{"formula": "o-HfO₂", "sg": "Pca2₁", "case": "substitutional N impurity at the O site neighboring a substitutional Y impurity at the Hf site, energetically preferred configuration in each charge state", "xc": "HSE06", "remark": "not checked against measurements", "lowest of the three principal elastic dipole components, charge +2, Fermi level pinned to the VBM (positive = lattice dilation) [eV]": 10.3, "intermediate principal value of the force dipole tensor (elastic dipole, positive for dilation of the crystal) in the +2 charge state, EF at the valence band top [eV]": 19.4, "maximum principal elastic dipole, charge +2, EF − E_VBM = 0 (positive for expansion) [eV]": 21.2}